Relaxed structures from a DFT study of Ca on Y's site next to a vacancy of O in Y2O3 (Ia-3)

They can include metastable forms and reference structures, such as a clean host or a free molecule. Learned potentials proposed many of the starting structures, and made any amorphous part.

A periodic cell (CaO95Y63, charge +1), relaxed in HSE06:
159
Lattice="0 -10.5872 -10.5872 10.5872 0 10.5872 -10.5872 -10.5872 0" pbc="T T T"
O -1.629 -11.852 -9.419
O -4.149 -14.279 -9.314
O -6.562 -17.048 -8.976
Y -7.939 -18.542 -7.965
Y -0.346 -10.601 -7.953
Y -4.953 -15.877 -7.937
Y -2.655 -13.236 -7.938
O -6.571 -14.721 -6.9
O -4.029 -11.745 -6.891
O 1.269 -9.425 -6.879
O -4.16 -17.524 -6.577
O -1.163 -12.193 -6.567
O -6.454 -19.804 -6.549
O -8.959 -17.167 -6.466
O -1.607 -9.311 -6.451
O -3.7 -14.624 -6.446
Y -0.02 -7.922 -5.667
Y -5.296 -13.234 -5.638
Y -2.651 -16.233 -5.291
Y -7.941 -15.534 -5.293
Y -2.642 -10.936 -5.297
Y 2.546 -10.092 -5.184
Y 0.01 -13.257 -4.984
Y -5.282 -18.547 -4.944
O 1.719 -11.868 -4.254
O -3.701 -19.914 -4.123
O -6.897 -17.168 -4.147
O -1.6 -14.617 -4.146
O -3.685 -9.316 -4.138
O -1.162 -17.489 -4.024
O -6.455 -14.283 -4.023
O -4.125 -12.193 -4.023
O 1.154 -8.959 -4.01
O -1.14 -6.905 -4.023
O -4.034 -17.058 -3.7
O -9.324 -14.721 -3.693
O 1.283 -14.711 -3.69
O -1.232 -11.753 -3.696
O 4.011 -9.413 -3.66
Y -0.339 -15.881 -2.653
Y -2.638 -13.238 -2.656
Y -4.948 -10.59 -2.652
Y -2.643 -7.941 -2.654
Y -2.643 -18.528 -2.64
Y -5.634 -15.872 -2.649
Y -7.945 -13.233 -2.642
Y 2.665 -13.246 -2.643
Y 0.339 -10.593 -2.63
Y 5.642 -10.587 -2.619
Y 2.665 -7.907 -2.601
Y -0.344 -5.286 -2.637
O -1.271 -20.017 -1.604
O 1.271 -17.036 -1.601
O -4.019 -14.719 -1.609
O -6.559 -11.752 -1.598
O 4.021 -11.745 -1.602
O -1.25 -9.437 -1.625
O 1.272 -6.451 -1.604
O -1.155 -14.279 -1.274
O -9.429 -12.189 -1.281
O 1.155 -12.191 -1.301
O -4.118 -8.98 -1.281
O 6.448 -8.976 -1.262
O 4.144 -6.889 -1.264
O -1.159 -3.689 -1.266
O -1.604 -17.151 -1.161
O 3.687 -14.612 -1.157
O -3.68 -11.857 -1.162
O 1.606 -9.318 -1.164
O -1.604 -6.568 -1.157
O -6.89 -14.607 -1.149
O 6.894 -11.85 -1.145
Y 0.001 -18.535 -0.35
Y -5.294 -13.225 -0.34
Y 5.294 -13.235 -0.339
Y 0.008 -7.936 -0.345
Y 2.645 -16.229 -0.002
Y -2.647 -15.537 -0.01
Y -7.946 -10.931 0.008
Y 2.65 -10.93 0.004
Y -2.616 -10.243 -0.039
Y 7.939 -10.233 0.01
Y 2.635 -5.638 0.001
Y -2.646 -4.942 0.004
Y 0.006 -13.239 0.337
Y -5.276 -7.899 0.306
Y -0.011 -2.632 0.343
Y 5.294 -7.936 0.356
O -6.859 -9.283 1.13
O 1.515 -4.079 1.071
O 1.6 -14.617 1.153
O -1.614 -11.86 1.154
O 3.689 -9.312 1.154
O -3.686 -6.557 1.156
O 6.892 -6.555 1.163
O 1.177 -17.509 1.276
O -4.133 -14.277 1.274
O 4.127 -12.189 1.271
O -6.402 -12.125 1.312
O -1.149 -8.99 1.261
O 9.427 -8.976 1.271
O 1.161 -6.924 1.271
O -1.27 -14.715 1.605
O 1.26 -11.75 1.593
O -3.976 -9.415 1.563
O 6.559 -9.42 1.61
O 4.016 -6.427 1.628
O -1.296 -4.133 1.613
O 1.251 -1.12 1.566
Y -5.518 -10.518 2.496
Ca 2.594 -2.777 2.484
Y 0.358 -15.882 2.64
Y -2.635 -13.241 2.611
Y 2.646 -13.231 2.648
Y -0.35 -10.586 2.647
Y -2.617 -7.915 2.635
Y 7.935 -7.945 2.643
Y 0.333 -5.294 2.636
Y 5.636 -5.294 2.638
Y 4.946 -10.588 2.651
Y 2.64 -7.944 2.652
O 1.261 -9.437 3.691
O -1.278 -6.457 3.691
O 9.334 -6.46 3.682
O -4.186 -11.804 3.751
O 4.099 -4.014 3.76
O 1.147 -14.279 4.02
O -1.21 -12.188 4.019
O 4.134 -8.986 4.025
O 6.454 -6.888 4.025
O 1.139 -3.737 4.022
O 3.684 -11.86 4.134
O -1.625 -9.321 4.128
O 1.613 -6.569 4.136
O 6.989 -4.062 4.135
Y 0.004 -7.941 4.948
Y 5.499 -2.837 5.036
Y -2.659 -10.93 5.308
Y 2.647 -10.244 5.294
Y 7.976 -5.679 5.307
Y 2.649 -4.922 5.268
Y -0.01 -13.235 5.637
Y 5.29 -7.94 5.637
O 1.599 -11.861 6.446
O 3.696 -6.551 6.446
O 8.97 -4.024 6.463
O 1.16 -8.979 6.562
O 4.162 -3.683 6.583
O 6.474 -1.613 6.596
O -1.273 -11.733 6.888
O 4.024 -9.426 6.9
O 6.573 -6.45 6.9
Y 0.352 -10.585 7.939
Y 2.643 -7.936 7.928
Y 4.952 -5.302 7.95
Y 7.964 -2.636 7.976
O 6.565 -4.128 8.984
O 4.136 -6.891 9.312
O 1.61 -9.313 9.426

A periodic cell (CaO95Y63, net moment 1 μB), relaxed in HSE06:
159
Lattice="0 -10.5872 -10.5872 10.5872 0 10.5872 -10.5872 -10.5872 0" pbc="T T T"
O -1.606 -11.86 -9.428
O -4.138 -14.276 -9.321
O -6.545 -16.996 -9.042
Ca -8.029 -18.489 -8.015
Y -4.97 -15.888 -7.955
Y -2.651 -13.236 -7.942
Y -0.336 -10.584 -7.929
O -6.565 -14.717 -6.896
O -4.024 -11.747 -6.899
O 1.282 -9.484 -6.83
O -4.169 -17.51 -6.552
O -1.161 -12.197 -6.562
O -3.689 -14.618 -6.452
O -1.61 -9.321 -6.458
O -9.039 -17.118 -6.408
Y -5.296 -13.237 -5.64
Y 0.014 -7.94 -5.641
Y -2.642 -16.223 -5.3
Y -7.952 -15.541 -5.305
Y -2.649 -10.932 -5.295
Y 2.569 -10.306 -5.253
Y -5.235 -18.482 -4.877
Y -0.019 -13.246 -4.947
O -3.676 -19.896 -4.121
O -6.882 -17.154 -4.133
O -1.614 -14.616 -4.138
O 1.589 -11.874 -4.128
O -3.689 -9.318 -4.133
O -1.164 -17.485 -4.025
O -6.449 -14.274 -4.017
O -4.135 -12.192 -4.021
O 1.145 -9 -3.994
O -1.162 -6.902 -4.021
O 4.03 -9.423 -3.78
O -4.023 -17.046 -3.681
O -9.318 -14.72 -3.685
O 1.264 -14.723 -3.693
O -1.274 -11.752 -3.686
Y 5.64 -10.591 -2.655
Y 2.639 -7.942 -2.654
Y -0.349 -5.295 -2.653
Y -2.626 -18.536 -2.629
Y -5.652 -15.872 -2.64
Y -0.347 -15.885 -2.646
Y -7.943 -13.232 -2.649
Y -2.65 -13.235 -2.646
Y 2.642 -13.25 -2.633
Y -4.948 -10.584 -2.643
Y 0.327 -10.593 -2.623
Y -2.653 -7.938 -2.644
O -1.271 -20.021 -1.602
O 1.268 -17.044 -1.631
O -4.022 -14.732 -1.609
O -6.562 -11.749 -1.6
O 4.017 -11.735 -1.621
O -1.271 -9.428 -1.599
O 1.273 -6.459 -1.614
O -1.157 -14.275 -1.271
O -9.429 -12.192 -1.27
O 1.157 -12.193 -1.266
O -4.135 -8.984 -1.265
O 6.446 -8.983 -1.275
O 4.13 -6.908 -1.274
O -1.161 -3.689 -1.271
O -1.607 -17.15 -1.16
O -6.901 -14.62 -1.162
O 3.688 -14.605 -1.165
O -3.687 -11.862 -1.156
O 6.893 -11.854 -1.167
O 1.609 -9.317 -1.157
O -1.603 -6.563 -1.157
Y -5.288 -13.251 -0.363
Y 0.004 -18.516 -0.342
Y 5.294 -13.235 -0.349
Y -0.002 -7.938 -0.346
Y 2.637 -16.222 0.006
Y -2.64 -15.535 0.005
Y -7.937 -10.926 0.003
Y 2.648 -10.932 0.004
Y -2.644 -10.24 -0.002
Y 7.942 -10.245 0.006
Y 2.643 -5.645 0
Y -2.65 -4.951 0.003
Y 5.294 -7.941 0.348
Y -0.004 -2.645 0.344
Y 0.003 -13.234 0.353
Y -5.317 -7.937 0.363
O 1.091 -17.411 1.225
O 1.611 -14.587 1.16
O -1.604 -11.856 1.162
O -6.835 -9.373 1.186
O 3.687 -9.313 1.16
O -3.677 -6.571 1.171
O 6.896 -6.561 1.157
O 1.603 -4.025 1.161
O -4.131 -14.275 1.268
O -6.45 -12.24 1.258
O 4.14 -12.185 1.264
O -1.157 -8.979 1.273
O 9.434 -8.988 1.273
O 1.156 -6.896 1.268
O -1.27 -14.719 1.605
O 1.271 -11.734 1.605
O -4.007 -9.446 1.609
O 6.562 -9.429 1.601
O 4.021 -6.448 1.604
O -1.271 -4.136 1.604
O 1.273 -1.162 1.601
Y -2.632 -13.247 2.65
Y 2.647 -13.231 2.648
Y -5.597 -10.677 2.551
Y -0.346 -10.586 2.647
Y 4.948 -10.586 2.648
Y -2.654 -7.95 2.648
Y 2.646 -7.94 2.649
Y 7.945 -7.941 2.648
Y 0.341 -5.296 2.644
Y 5.639 -5.291 2.647
Y 2.631 -2.65 2.644
Y 0.346 -15.882 2.657
O -4.013 -11.765 3.677
O 1.269 -9.424 3.69
O -1.281 -6.451 3.691
O 9.3 -6.453 3.686
O 4.019 -4.117 3.69
O 1.166 -14.25 4.027
O -1.158 -12.189 4.028
O 4.133 -8.979 4.022
O 6.445 -6.899 4.022
O 1.154 -3.685 4.023
O 3.694 -11.851 4.137
O -1.604 -9.317 4.14
O 1.599 -6.559 4.133
O 6.892 -4.025 4.14
O 3.706 -1.209 4.107
Y 0 -7.942 4.949
Y 5.296 -2.642 4.945
Y -2.645 -10.934 5.289
Y 2.648 -10.24 5.294
Y 7.94 -5.646 5.293
Y 2.645 -4.945 5.294
Y 0.004 -13.232 5.643
Y 5.293 -7.941 5.64
O 3.688 -6.56 6.444
O 8.981 -4.024 6.45
O 1.606 -11.854 6.456
O 1.154 -8.984 6.564
O 4.129 -3.679 6.56
O 6.453 -1.6 6.558
O -1.271 -11.742 6.9
O 4.024 -9.431 6.896
O 6.561 -6.454 6.9
Y 0.348 -10.587 7.944
Y 2.647 -7.937 7.939
Y 4.944 -5.298 7.941
Y 7.942 -2.649 7.939
O 6.562 -4.136 8.98
O 4.134 -6.906 9.303
O 1.613 -9.315 9.438

A periodic cell (CaO95Y63, charge -1), relaxed in HSE06:
159
Lattice="0 -10.5872 -10.5872 10.5872 0 10.5872 -10.5872 -10.5872 0" pbc="T T T"
O -1.611 -11.862 -9.43
O -4.136 -14.276 -9.318
O -6.535 -16.974 -9.062
Ca -7.971 -18.502 -7.976
Y -4.966 -15.894 -7.944
Y -2.652 -13.235 -7.94
Y -0.336 -10.582 -7.928
O -6.564 -14.713 -6.893
O -4.025 -11.741 -6.899
O 1.256 -9.485 -6.833
O -1.162 -12.196 -6.561
O -4.121 -17.451 -6.528
O -1.622 -9.319 -6.458
O -9.056 -17.105 -6.405
O -3.684 -14.597 -6.445
Y -5.295 -13.236 -5.638
Y 0.02 -7.945 -5.646
Y -2.641 -16.217 -5.292
Y -7.949 -15.549 -5.304
Y -2.647 -10.932 -5.295
Y 2.624 -10.269 -5.294
Y -5.26 -18.524 -4.934
Y -0.002 -13.233 -4.946
O -3.669 -19.897 -4.101
O -6.88 -17.149 -4.127
O -1.6 -14.602 -4.131
O 1.604 -11.867 -4.125
O -3.69 -9.318 -4.135
O -1.153 -17.482 -4.021
O -6.448 -14.272 -4.018
O -4.133 -12.19 -4.021
O 1.156 -8.985 -4.001
O -1.163 -6.9 -4.023
O -4.006 -17.028 -3.671
O -9.32 -14.721 -3.687
O 1.27 -14.721 -3.69
O -1.268 -11.741 -3.686
O 4.029 -9.416 -3.707
Y 5.64 -10.582 -2.651
Y 2.651 -7.94 -2.657
Y -0.349 -5.296 -2.653
Y -2.638 -18.524 -2.634
Y -5.64 -15.88 -2.648
Y -0.344 -15.881 -2.645
Y -7.943 -13.236 -2.649
Y -2.645 -13.231 -2.644
Y 2.648 -13.239 -2.643
Y -4.947 -10.583 -2.64
Y 0.348 -10.584 -2.64
Y -2.649 -7.94 -2.647
O -1.273 -20.02 -1.601
O 1.269 -17.047 -1.636
O -4.019 -14.721 -1.605
O -6.562 -11.751 -1.61
O 4.023 -11.743 -1.609
O -1.264 -9.424 -1.606
O 1.268 -6.452 -1.606
O -1.155 -14.271 -1.269
O -9.436 -12.198 -1.276
O 1.162 -12.191 -1.266
O -4.129 -8.979 -1.274
O 6.45 -8.982 -1.263
O 4.135 -6.899 -1.267
O -1.165 -3.691 -1.272
O -1.602 -17.145 -1.155
O -6.901 -14.617 -1.162
O 3.689 -14.607 -1.168
O -3.687 -11.857 -1.158
O 6.896 -11.859 -1.162
O 1.609 -9.315 -1.152
O -1.605 -6.563 -1.159
Y -5.295 -13.241 -0.352
Y 0.008 -18.516 -0.339
Y 5.293 -13.239 -0.348
Y -0.002 -7.94 -0.345
Y 2.638 -16.225 0.007
Y -2.64 -15.533 0.003
Y -7.931 -10.931 0.008
Y 2.649 -10.933 0.002
Y -2.642 -10.238 -0.003
Y 7.943 -10.243 0.003
Y 2.644 -5.642 -0.002
Y -2.652 -4.954 0.007
Y 5.293 -7.94 0.348
Y -0.005 -2.646 0.344
Y 0.005 -13.233 0.353
Y -5.316 -7.938 0.361
O -6.83 -9.37 1.131
O 1.099 -17.414 1.225
O 1.613 -14.585 1.159
O -1.601 -11.857 1.159
O 3.687 -9.316 1.161
O -3.671 -6.571 1.179
O 6.895 -6.563 1.154
O 1.592 -4.033 1.154
O -4.133 -14.281 1.267
O -6.478 -12.246 1.254
O 4.141 -12.186 1.267
O -1.156 -8.979 1.276
O 9.429 -8.987 1.272
O 1.159 -6.902 1.27
O -1.269 -14.719 1.601
O 1.272 -11.733 1.607
O -3.999 -9.45 1.588
O 6.56 -9.43 1.603
O 4.021 -6.452 1.606
O -1.274 -4.137 1.606
O 1.262 -1.164 1.599
Y -2.639 -13.245 2.647
Y -5.592 -10.619 2.593
Y -0.351 -10.585 2.648
Y 4.947 -10.586 2.648
Y 2.645 -7.941 2.648
Y 7.944 -7.942 2.647
Y 0.339 -5.299 2.645
Y 5.639 -5.294 2.646
Y 2.637 -2.647 2.641
Y 0.35 -15.89 2.652
Y 2.647 -13.233 2.65
Y -2.678 -7.957 2.669
O -4.018 -11.784 3.671
O 1.27 -9.428 3.688
O -1.27 -6.458 3.693
O 9.295 -6.453 3.68
O 4.018 -4.139 3.686
O 1.165 -14.246 4.025
O -1.164 -12.19 4.026
O 4.132 -8.98 4.023
O 6.443 -6.904 4.021
O 1.147 -3.697 4.025
O 3.693 -11.85 4.137
O -1.6 -9.322 4.144
O 1.604 -6.565 4.133
O 6.893 -4.033 4.135
O 3.677 -1.27 4.116
Y -0.003 -7.942 4.948
Y 5.285 -2.643 4.937
Y -2.672 -10.928 5.283
Y 2.645 -10.241 5.294
Y 7.941 -5.649 5.289
Y 2.643 -4.947 5.291
Y -0.002 -13.23 5.639
Y 5.292 -7.942 5.64
O 3.686 -6.565 6.442
O 8.978 -4.025 6.448
O 1.603 -11.856 6.452
O 1.155 -8.988 6.561
O 4.131 -3.688 6.559
O 6.444 -1.606 6.56
O -1.28 -11.743 6.896
O 4.024 -9.434 6.893
O 6.56 -6.455 6.897
Y 0.342 -10.588 7.943
Y 2.645 -7.943 7.942
Y 4.941 -5.299 7.94
Y 7.937 -2.648 7.936
O 6.561 -4.14 8.982
O 4.133 -6.909 9.294
O 1.604 -9.319 9.428

A periodic cell (CaO95Y63, charge +1), relaxed in DD-r2SCAN (26.7% exact exchange):
159
Lattice="0 -10.5661 -10.5661 10.5661 0 10.5661 -10.5661 -10.5661 0" pbc="T T T"
O -1.627 -11.826 -9.398
O -4.142 -14.248 -9.294
O -6.55 -17.014 -8.956
Y -7.923 -18.505 -7.947
Y -4.946 -15.845 -7.92
Y -2.652 -13.208 -7.92
Y -0.346 -10.578 -7.934
O -6.56 -14.691 -6.885
O -4.023 -11.721 -6.876
O 1.267 -9.406 -6.864
O -4.153 -17.488 -6.564
O -1.163 -12.168 -6.551
O -6.441 -19.761 -6.535
O -8.942 -17.133 -6.451
O -3.694 -14.594 -6.432
O -1.605 -9.291 -6.435
Y -0.021 -7.905 -5.65
Y -5.288 -13.207 -5.623
Y -2.647 -16.198 -5.28
Y -7.927 -15.504 -5.281
Y -2.639 -10.911 -5.284
Y 2.542 -10.076 -5.175
Y 0.007 -13.23 -4.974
Y -5.274 -18.51 -4.936
O 1.71 -11.843 -4.239
O -3.695 -19.873 -4.113
O -6.886 -17.134 -4.138
O -1.6 -14.587 -4.136
O -3.679 -9.297 -4.128
O -1.162 -17.454 -4.014
O -6.444 -14.253 -4.013
O -4.119 -12.168 -4.013
O 1.151 -8.941 -4.002
O -1.138 -6.889 -4.013
O -4.028 -17.023 -3.691
O -9.308 -14.691 -3.684
O 1.278 -14.681 -3.68
O -1.232 -11.729 -3.687
O 4.001 -9.395 -3.654
Y -2.64 -18.49 -2.633
Y -5.623 -15.841 -2.642
Y -0.339 -15.848 -2.646
Y -7.931 -13.206 -2.635
Y -2.635 -13.211 -2.649
Y 2.656 -13.22 -2.634
Y -4.942 -10.567 -2.644
Y 0.337 -10.572 -2.625
Y 5.627 -10.564 -2.611
Y -2.639 -7.924 -2.648
Y 2.657 -7.892 -2.597
Y -0.344 -5.274 -2.63
O -1.27 -19.976 -1.599
O 1.266 -17.001 -1.596
O -4.014 -14.689 -1.604
O -6.548 -11.727 -1.592
O 4.011 -11.721 -1.598
O -1.249 -9.416 -1.622
O 1.268 -6.438 -1.601
O -1.155 -14.249 -1.269
O -9.412 -12.164 -1.275
O 1.151 -12.167 -1.294
O -4.111 -8.961 -1.277
O 6.433 -8.956 -1.257
O 4.134 -6.876 -1.261
O -1.158 -3.679 -1.261
O -1.603 -17.115 -1.156
O 3.678 -14.582 -1.152
O -3.674 -11.833 -1.157
O 1.602 -9.3 -1.162
O -1.603 -6.553 -1.153
O -6.879 -14.577 -1.146
O 6.879 -11.824 -1.14
Y 0 -18.496 -0.346
Y -5.286 -13.199 -0.337
Y 5.281 -13.207 -0.335
Y 0.006 -7.919 -0.342
Y 2.638 -16.195 0.001
Y -2.643 -15.507 -0.008
Y -7.931 -10.907 0.01
Y 2.643 -10.906 0.006
Y -2.611 -10.223 -0.038
Y 7.921 -10.213 0.013
Y 2.629 -5.624 0.002
Y -2.642 -4.932 0.005
Y 0.003 -13.212 0.337
Y -5.266 -7.883 0.305
Y -0.012 -2.626 0.345
Y 5.281 -7.919 0.356
O -6.846 -9.265 1.129
O 1.512 -4.07 1.071
O 1.596 -14.587 1.152
O -1.612 -11.834 1.153
O 3.679 -9.293 1.153
O -3.679 -6.542 1.155
O 6.877 -6.54 1.164
O 1.173 -17.473 1.276
O -4.127 -14.247 1.273
O 4.117 -12.164 1.27
O -6.392 -12.103 1.312
O -1.147 -8.971 1.259
O 9.407 -8.956 1.272
O 1.157 -6.909 1.269
O -1.269 -14.685 1.604
O 1.256 -11.725 1.593
O -3.969 -9.394 1.561
O 6.544 -9.4 1.61
O 4.006 -6.414 1.627
O -1.294 -4.123 1.612
O 1.249 -1.117 1.568
Y -5.507 -10.498 2.492
Ca 2.588 -2.769 2.483
Y 0.353 -15.85 2.636
Y -2.633 -13.212 2.61
Y 2.639 -13.204 2.644
Y -0.349 -10.564 2.643
Y 4.936 -10.566 2.647
Y -2.612 -7.898 2.63
Y 2.633 -7.928 2.648
Y 7.917 -7.927 2.64
Y 0.331 -5.282 2.632
Y 5.621 -5.281 2.636
O -4.177 -11.778 3.745
O 1.257 -9.416 3.686
O -1.276 -6.442 3.685
O 9.313 -6.446 3.676
O 4.088 -4.003 3.753
O 1.142 -14.25 4.014
O -1.209 -12.163 4.013
O 4.124 -8.966 4.018
O 6.439 -6.873 4.019
O 1.136 -3.726 4.015
O 3.675 -11.835 4.128
O -1.624 -9.301 4.121
O 1.608 -6.554 4.13
O 6.971 -4.052 4.127
Y 0.002 -7.923 4.942
Y 5.483 -2.827 5.032
Y -2.655 -10.904 5.299
Y 2.64 -10.224 5.286
Y 7.958 -5.664 5.297
Y 2.642 -4.913 5.26
Y -0.012 -13.207 5.626
Y 5.278 -7.923 5.626
O 1.594 -11.836 6.435
O 3.686 -6.536 6.435
O 8.949 -4.014 6.452
O 1.156 -8.959 6.55
O 4.151 -3.674 6.572
O 6.458 -1.607 6.585
O -1.273 -11.708 6.877
O 4.015 -9.406 6.888
O 6.558 -6.435 6.888
Y 0.348 -10.562 7.925
Y 2.636 -7.918 7.915
Y 4.942 -5.29 7.937
Y 7.948 -2.628 7.963
O 6.551 -4.118 8.967
O 4.126 -6.877 9.295
O 1.606 -9.293 9.41

A periodic cell (CaO95Y63, net moment 1 μB), relaxed in DD-r2SCAN (26.7% exact exchange):
159
Lattice="0 -10.5661 -10.5661 10.5661 0 10.5661 -10.5661 -10.5661 0" pbc="T T T"
O -1.602 -11.836 -9.409
O -4.129 -14.246 -9.302
O -6.533 -16.963 -9.02
Ca -8.012 -18.452 -7.998
Y -4.96 -15.855 -7.938
Y -2.645 -13.209 -7.925
Y -0.332 -10.562 -7.914
O -6.55 -14.686 -6.881
O -4.015 -11.723 -6.884
O 1.282 -9.464 -6.819
O -4.158 -17.474 -6.539
O -1.157 -12.172 -6.548
O -9.017 -17.085 -6.396
O -3.681 -14.588 -6.439
O -1.605 -9.301 -6.445
Y -5.284 -13.21 -5.626
Y 0.015 -7.924 -5.629
Y -2.637 -16.189 -5.289
Y -7.934 -15.51 -5.293
Y -2.643 -10.908 -5.284
Y 2.565 -10.286 -5.243
Y -5.227 -18.448 -4.872
Y -0.018 -13.22 -4.938
O -3.669 -19.857 -4.113
O -6.868 -17.12 -4.124
O -1.611 -14.587 -4.128
O 1.587 -11.851 -4.118
O -3.68 -9.299 -4.124
O -1.161 -17.45 -4.016
O -6.435 -14.246 -4.009
O -4.126 -12.168 -4.012
O 1.144 -8.982 -3.988
O -1.159 -6.889 -4.013
O 4.022 -9.404 -3.768
O -4.015 -17.012 -3.674
O -9.298 -14.69 -3.676
O 1.262 -14.694 -3.684
O -1.27 -11.728 -3.678
Y -2.621 -18.498 -2.624
Y -0.345 -15.852 -2.64
Y -5.637 -15.841 -2.634
Y -7.926 -13.205 -2.643
Y -2.644 -13.208 -2.64
Y 2.636 -13.223 -2.626
Y -4.939 -10.562 -2.637
Y 0.326 -10.571 -2.618
Y 5.627 -10.57 -2.648
Y -2.647 -7.922 -2.638
Y 2.634 -7.926 -2.648
Y -0.345 -5.285 -2.647
O -1.268 -19.981 -1.599
O 1.266 -17.009 -1.627
O -4.013 -14.702 -1.605
O -6.548 -11.725 -1.596
O 4.009 -11.712 -1.617
O -1.268 -9.408 -1.596
O 1.271 -6.446 -1.61
O -1.154 -14.246 -1.267
O -9.409 -12.167 -1.266
O 1.156 -12.169 -1.262
O -4.126 -8.965 -1.261
O 6.433 -8.965 -1.272
O 4.122 -6.894 -1.272
O -1.158 -3.681 -1.268
O -1.605 -17.115 -1.158
O -6.887 -14.59 -1.158
O 3.682 -14.577 -1.162
O -3.679 -11.837 -1.153
O 6.88 -11.83 -1.164
O 1.606 -9.298 -1.154
O -1.599 -6.549 -1.154
Y -5.277 -13.223 -0.358
Y 0.004 -18.48 -0.339
Y 5.283 -13.208 -0.346
Y -0.001 -7.922 -0.343
Y 2.632 -16.189 0.007
Y -2.634 -15.506 0.006
Y -7.921 -10.902 0.005
Y 2.643 -10.908 0.005
Y -2.639 -10.221 -0.001
Y 7.926 -10.225 0.006
Y 2.639 -5.631 0
Y -2.644 -4.942 0.003
Y 5.284 -7.924 0.346
Y -0.003 -2.639 0.343
Y 0.003 -13.208 0.351
Y -5.306 -7.921 0.361
O 1.089 -17.378 1.223
O 1.609 -14.558 1.159
O -1.601 -11.832 1.161
O -6.824 -9.351 1.186
O 3.68 -9.294 1.158
O -3.67 -6.556 1.169
O 6.883 -6.548 1.156
O 1.602 -4.017 1.159
O -4.122 -14.246 1.267
O -6.436 -12.213 1.258
O 4.132 -12.16 1.262
O -1.154 -8.96 1.271
O 9.415 -8.97 1.27
O 1.155 -6.882 1.266
O -1.266 -14.689 1.603
O 1.269 -11.711 1.603
O -3.999 -9.426 1.607
O 6.55 -9.409 1.598
O 4.014 -6.434 1.602
O -1.267 -4.127 1.602
O 1.271 -1.159 1.599
Y -2.626 -13.22 2.646
Y 2.643 -13.204 2.643
Y -5.585 -10.651 2.552
Y -0.343 -10.565 2.643
Y 4.94 -10.564 2.643
Y -2.646 -7.932 2.643
Y 2.642 -7.924 2.644
Y 7.93 -7.924 2.643
Y 0.34 -5.284 2.64
Y 5.627 -5.28 2.642
Y 2.627 -2.644 2.64
Y 0.346 -15.85 2.652
O -4.005 -11.741 3.671
O 1.267 -9.405 3.683
O -1.277 -6.437 3.683
O 9.284 -6.44 3.679
O 4.013 -4.109 3.683
O 1.164 -14.221 4.02
O -1.155 -12.165 4.021
O 4.125 -8.961 4.015
O 6.433 -6.885 4.014
O 1.152 -3.677 4.016
O 3.687 -11.827 4.129
O -1.601 -9.298 4.132
O 1.597 -6.546 4.126
O 6.879 -4.017 4.133
O 3.698 -1.209 4.101
Y 0.001 -7.925 4.941
Y 5.286 -2.637 4.938
Y -2.638 -10.91 5.28
Y 2.643 -10.221 5.284
Y 7.925 -5.633 5.283
Y 2.64 -4.937 5.284
Y 0.004 -13.205 5.631
Y 5.283 -7.925 5.628
O 1.604 -11.83 6.444
O 3.681 -6.547 6.432
O 8.964 -4.016 6.438
O 4.121 -3.672 6.548
O 6.441 -1.597 6.546
O 1.152 -8.965 6.551
O -1.268 -11.718 6.887
O 4.017 -9.412 6.883
O 6.548 -6.441 6.887
Y 0.347 -10.566 7.929
Y 2.642 -7.922 7.924
Y 4.937 -5.287 7.926
Y 7.927 -2.644 7.924
O 6.55 -4.127 8.963
O 4.126 -6.892 9.286
O 1.61 -9.296 9.419
